Computed values

Crystal; Space group; Theory; Remark; net spin moment [μB/atom]
CuBS2; I-42d, #122; HSE06+D3; -; 0.00
LiPd2Ag; I4/mmm, #139; r2SCAN meta-GGA; -; 0.00
CdAsP; P43212, #96; r2SCAN meta-GGA; -; 0.00
W3Al2C; P4132; r2SCAN meta-GGA; -; 0.00
Ir3Si2; Pnma, #62; r2SCAN meta-GGA; -; 0.00
ordered CdTe0.2S0.8; I-4m2, #119; HSE06 hybrid DFT; -; 0.00
Ca6SnO8; Fm-3m, #225; r2SCANh; -; 0.00
Ti12Ga3Ge; Pmmm, #47; r2SCAN meta-GGA; the magnetic order is undecided; 0.08
Ti3Ni4Sb4; I-42m, #121; r2SCAN meta-GGA; -; 0.00
Mg2V4O9; Cc; r2SCAN+U; -; 0.40
CuAu-ordered CuGaS2; -; r2SCAN meta-GGA; -; 0.00
BaCoO2; P3121, #152; r2SCAN+rVV10; -; 0.00
Mg8Sn7BAs16; I-4, #82; HSEsol; -; 0.00
K2MgSe2; Ibam, #72; r2SCAN+rVV10; -; 0.00
Bi3Ga5O12; Ia-3d, #230; HSE06 hybrid DFT; -; 0.00
Fe5CoGa6; P2/m; r2SCAN meta-GGA; -; 0.00
LaYO2; R-3m, #166; r2SCAN meta-GGA; -; 0.00
Sr3Ga3TaSi2O14; P321, #150; r2SCAN+rVV10; -; 0.00
SiTeS; C2/m, #12; r2SCAN meta-GGA; -; 0.00
Ag(TeO3)Cl; P-1; r2SCAN+rVV10; -; 0.00
NiPd; R-3m, #166; r2SCAN meta-GGA; -; 0.58
SrAgTeF; P4/nmm; r2SCAN meta-GGA; -; 0.00
Cs2AgNdBr6; Fm-3m; HSEsol; 4f moments left out; 0.00
C54 TiGe2; -; DFT (PBEsol); -; 0.00